{"compound": "AlAsS3Se", "space_group": "#1", "method": "r2SCAN meta-GGA", "εs": 8}